VMo3Se8 [#25] / rMS-RPBEl / density of states within about 0.4 eV of the Fermi level 0.347 states/eV per atom
In5Ga3TeSe7 [Pm], neutral Se vacancy (site 3 of 7), 32-atom cell / rVV10 / calculated widest gap near the Fermi level 0.288 eV / calculated gap between filled and empty levels 0.288 eV
Pt2GdGe2 [#129] / DFT-HSE06 / calculated band gap 0.00 eV
PtFeTi2Sb2(110) surface [#122], t_film = 4.3 Å / DFT (LDA) / electron affinity 4.11 eV
Zr2N(001) surface [#141], t_film = 4.8 Å / MS1 / work function 2.81 eV
LiSbF6 [R-3] / HSEsol / calculated widest gap near the Fermi level 7.679 eV / calculated gap between filled and empty levels 7.679 eV
Zr6In4AlGa [I4/mmm] / DFT-HSE06 / formation energy -0.46 eV per atom
TiW [Cmme] / BEEF-vdW (remark: doubtful: it includes the strain energy of another functional's geometry) / formation energy 0.03 eV per atom
Ga2PdCo2IrMn2 [#115] / MS1 / net magnetic moment 1.18 μB per atom
Zn2AuRu [#123], neutral Ru antisite on the Au site (Ru_Au), calculated in a cell of 32 atoms / DFT-r2SCAN / mean outward shift of the defect site's first shell of neighbours -0.032 Å / largest shift of a host atom 0.044 Å
AlCoNb(100) surface [#62], t_film = 6.0 Å / DFT-r2SCAN / calculated band gap 0.00 eV
Nb3Ru [Pm-3n], Ta substituting for Nb, 1 in 24 / optB88-vdW (remark: doubtful: it includes the strain energy of another functional's geometry) / substitution energy -0.10 eV